Calculated properties

compound, symmetry, system, theory, remark, result
AlTi2C, "P63/mmc, no. 194", diffusion of interstitial indium, optB86b-vdW on r²SCAN geometries, not checked against measurements, "migration energy in the (001) plane 0.77 eV; upper bound on the migration barrier for three-dimensional diffusion 9.01 eV; solution energy at the highest saddle point, relative to bulk In 1.64 eV"
4H-carborundum, -, "molybdenum-on-silicon substitution (MoSi), 4H, Si(k) site, charge state +1, 1 unpaired electron, free-carrier scattering neglected, defect concentration 1×10²⁰ cm⁻³, directionally averaged", HSE06 (partly with r²SCAN force constants) + T-matrix and Boltzmann transport, "the same calculation in r2SCAN missed its lab check on dopants that give free carriers; the defect's scattering is probably a little low; leaves out scattering by the defect's spin or reorientation; rough, as its electronic state depends on the k-points; the force constants are rough", k_L (T = 200 K) 254 W/mK; k_L (T = 400 K) 125 W/mK; k_L (T = 600 K) 87.8 W/mK